crystal; system; functional; remark; vertical level above valence band of Si0.5Ge0.5 (charge -2 to -3) [eV]; relaxation energy after the vertical transition (charge -2 to -3) [eV]; vertical level above valence band of Si0.5Ge0.5 (charge -3 to -2) [eV]; relaxation energy after the vertical transition (charge -3 to -2) [eV]; mass-weighted displacement ΔQ between the charge states (-2/-3) [amu^½ Å]
V_Ge center in the near-interface region of SiO2-on-Si0.5Ge0.5(001) with Si0.5Ge0.5 strained in plane to Si; 6.2 Å into the Si0.5Ge0.5 from interface 2, at a site bonded to 2 Ge + 2 Si; HSE06 hybrid DFT; "one site in one model; one charge is only metastable; a nearby site is lower; a lower state of another sort isn't counted; not converged with the cell's size; this method missed its lab check; includes rebonding"; 1.39; 0.13; 0.97; 0.28; 8.1